DFT results

Compound & Space group & Case & Theory & Result \\
\hline
full-Heusler TiMn$_{2}$Ge & Fm-3m, cubic & (110)-oriented surface, 4.1 Å thick & PBEsol+DMFT & long-time d-shell moment in the paramagnet (maximum over sites) 1.725 Bohr magnetons; largest instantaneous d-shell magnetic moment 2.530 Bohr magnetons; m*/m$_{band}$ 3.506 \\
Sc$_{4}$Ir$_{2}$Si & R-3m, rhombohedral & (10-11)-oriented surface, 15.4 Å thick & DFT-PBEsol & WF 3.05 eV \\
CsRbMg2Bi2 & P4mm & - & DD-r2SCANH & theoretical maximum gap around the Fermi energy 1.372 eV; theoretical HOMO-LUMO energy gap ΔE$_{HL}$ 1.372 eV \\
MnCo$_{2}$Al$_{4}$ & R-3m, rhombohedral & neutral cobalt antisite on the manganese site, 42-atom supercell, elemental reference states & PET-OMat-S (machine-learned potential) & defect formation enthalpy ΔH$_{f}$ -0.24 eV \\